Calculated properties

formula & space group & system & method & remark & surface energy [J/m^2] \\
\hline
Ti4Al & Imma & (100) surface, 8.8 Å film & HSE06 & doubtful: it includes the strain energy of another functional's geometry & 2.2 \\
(010)-oriented GaSrZn surface & Imm2 & 11.3 Å film & HSE06 & doubtful: it includes the strain energy of another functional's geometry & 0.8 \\
(10-10)-oriented AuIn$_3$Ni$_2$Y$_3$ surface & P-62m & 19.5 Å film & r²SCAN & - & 1.4 \\
Mg6Si2N & Fm-3m & (111) surface, 14.6 Å film & LDA & doubtful: it includes the strain energy of another functional's geometry & 0.8 \\